formula & space group & case & method & workfunction [eV] \\
\hline
IrPtGe2 & P21/m & (001) surface, 6.2 Å film & r2SCAN+SOC & 4.61 \\